Simulation summary

Sr3CdF8 (Pm-3m, No. 221) by PBE (remark: without LO-TO splitting) -> highest phonon wavenumber at q = 0 (without LO–TO splitting) 351 cm⁻¹